RPBE gives MoTiN2 [P-3m1] a volume of 10.1 Å³/atom. PBEsol predicts that B2 ZnEr has a net magnetic moment of 1.20 μB/atom.